{"compound": "α-cristobalite SiO2(101) with 4.9 OCH3 per nm²", "system": "surface O atom (bonded to 2 Si; 2.7 Å below the surface's top heavy atom; one of 16 alike)", "method": "HSE06 ΔSCF on r2SCAN+rVV10 geometries", "remark": "its lab check passed, but had no case like this", "core-level O 1s binding energy (from the vacuum level, calibrated to one measured line) [eV]": 536.94, "core-level O 1s binding-energy shift (relative to the substrate's own line) [eV]": 0.14}
{"compound": "OH-terminated amorphous HfO2 (6.7 OH nm⁻²)", "system": "O atom (bonded to C and Hf, and to Hf of the surface; accepting an H bond from O; one of 3 alike) of intact adsorbed Hf(OMe)4, θ = 0.84 nm⁻²", "method": "HSE06 ΔSCF on r2SCAN+rVV10 geometries", "remark": "its lab check passed, but had no case like this; one small patch, and a learned potential made the glass", "core-level O 1s binding energy (from the vacuum level of the adsorbate-free surface, calibrated to one measured line) [eV]": 535.81, "core-level O 1s binding-energy shift (relative to the substrate's own line) [eV]": 1.46}